Computed values

r2SCAN gives Ge3TeSSe4 (P3m1) (on the lattice of Pt3TeSSe4) a density of states within about 0.2 eV of the Fermi level of 0.336 states/eV per atom. LDA predicts that AuIn2 (I4/mcm) has a density of states within about 0.2 eV of the Fermi level of 0.387 states/eV per atom.